TASK run on V_Ga near the interface of an Al2O3 layer on the As-terminated In0.5Ga0.5As(001) surface, at 8.3 Å into In0.5Ga0.5As off interface 1, the As-terminated In0.5Ga0.5As (001) upper face bordering Al2O3, with bonds to 4 As (remark: one site in one model; a metastable level in HSE06; the defect moves or rebonds away from this site; not converged with the cell's size; the same calculation in HSE06 missed its lab check) finished: ε(+1/0) − E_VBM, In0.5Ga0.5As = 0.77 eV